At the PBEsol on rescaled r2SCAN geometries level, Ar trapped at a vacancy in Mo in Im-3m (vacancies in equilibrium, under 1 bar of Ar, if no compound forms) (remark: not checked against measurements) shows a log10 of the equilibrium concentration of dissolved Ar in atoms per host atom at 100 °C of -111.2, a log10 of the equilibrium concentration of dissolved Ar in atoms per host atom at 400 °C of -64.4 and a log10 of the equilibrium concentration of dissolved Ar in atoms per host atom at 800 °C of -42.6.